Computed values

niobium silicide Nb5Si3 (space group Fmmm), In incorporated on the Si sublattice (In_Si) (site 3 of 3), sublattice concentration 1/12 by r2SCAN+SOC → density of states within about 0.4 eV of the Fermi level 0.370 states/eV per atom
Ba2RuFeO6 (space group Fm-3m) by GGA-PBEsol (remark: not the ground state; doubtful) → density of states within about 0.4 eV of the Fermi level 0.561 states/eV per atom, spin polarisation near the Fermi level 43.33 %
Ir3Co (space group R-3m) by PBEsol+DMFT → calculated band gap 0.0 eV
BaMgGa3, (100) film, about 14 Å thick, with Al for the outermost Ga by GGA-PBEsol → work function 3.5 eV